compound  space group  functional  cell volume per atom [Å^3/atom]
Mg4SO3  No. 221  PBE  12.0
Al6As2PSb3  P31m  SevenNet-0+D3(BJ) (machine-learned potential)  25.2
Ba3NP  No. 221  PBEsol  29.9
YSc4Al2N7  No. 8  SevenNet-0 (machine-learned potential)  11.3